Computed values

rhombohedral Sn2HfSiO6 [R3, No. 146], freestanding sheet, 2-layer slab / r2SCAN / calculated direct gap Eg,dir: 3.598 eV
scheelite-type SrMoO4 [I41/a, No. 88], Co at the Mo position (Co_Mo), x_Co = 25% / r2SCAN / lattice parameter a: 5.376 Å / c: 12.03 Å / mean distance between the dopant and its 4 nearest neighbours: 1.674 Å / relative change in volume per atom: -0.912 %
Pd2AuBi4 [R-3m], neutral Pd-on-Au antisite, 28-atom cell, from the pure elements / SevenNet-l3i5 (machine-learned potential) / defect formation energy: -0.42 eV
monoclinic Ca3Ir2B [C2/c, No. 15] / r2SCAN / electronic DOS in a window of about ±0.4 eV centered on the Fermi energy: 0.437 states/eV per atom
tetradymite-type Sb2SeTe2 [R-3m, No. 166], Au at the Sb position (Au_Sb), 1 out of 14 / HSE06 (remark: doubtful: it includes the strain energy of another functional's geometry) / energy of substitution: 0.96 eV
(100) orthorhombic KCd2F5 surface [Immm, No. 71], 8.7 Å thick layer / r2SCAN+D3(BJ)-ATM / specific surface energy: 0.72 J/m2
(010) orthorhombic Al2GaP2As surface [Imm2, No. 44], 7.8 Å thick layer / HSE06@PBE / calculated Eg: 1.93 eV
orthorhombic Sc4BiSe3 [Pmmm, No. 47], neutral H in an interstitial position (H_i), 32-site supercell, all Δμ = 0 relative to the elemental phases / r2SCAN+SOC (remark: doubtful: it includes the strain energy of another functional's geometry) / defect formation energy: 0.19 eV